compound, case, method, remark, ⁶⁷Zn quadrupole coupling constant (C_Q) [MHz]
amorphous InGaZnO4 (cooled at 270 K/ps), "Zn atom (bonded to 5 O; 3.46 Å from the defect) at an O vacancy (charge 0; the missing O was bonded to 2 Ga and 1 Zn; nearest metals Zn at 1.6 Å, Ga at 1.8 Å, Ga at 1.8 Å, Zn at 3.2 Å and In at 3.4 Å)", HSE06 on r2SCAN geometries, such values missed their lab check; a learned potential made the glass, -23.2